Computed values

Hf2AgNa3O6 (space group C2/m) | r²SCAN | net magnetization: 0.00 μB per atom